Crystal	Symmetry	System	Method	Share of the lattice thermal conductivity that is tunnelling between modes at 300 K by the Boltzmann equation in r2SCAN, with one element's mass changed [%]	Share of the heat-carrying phonons' scattering that is by four-phonon collisions at 300 K by the Boltzmann equation in r2SCAN, with one element's mass changed [%]	Free path beyond which half of the heat is carried at 300 K by the Boltzmann equation in r2SCAN, with one element's mass changed [nm]	Lattice thermal conductivity along a at 300 K by the Boltzmann equation in r2SCAN, with one element's mass changed [W/(m K)]	Lattice thermal conductivity along b at 300 K by the Boltzmann equation in r2SCAN, with one element's mass changed [W/(m K)]	Lattice thermal conductivity along c at 300 K by the Boltzmann equation in r2SCAN, with one element's mass changed [W/(m K)]
Ca₂TeCl₂	P3̄m1	temperature: 300, mass of: Ca, mass: 87.6	Boltzmann equation in r²SCAN+rVV10, with Ca's mass set to 87.6	9.06	14.1	10.4	1.82	1.82	1.98
KLaTe2	R-3m	temperature: 300, mass of: K, mass: 85.5	Boltzmann equation in r²SCAN, with K's mass set to 85.5	2.74	15.6	16.3	2.58	2.58	1.32